First-principles data

With r²SCAN, we obtain for PbSn<sub>5</sub>Te<sub>6</sub> (space group #162) a volume per atom of 33.4 Å^3/atom.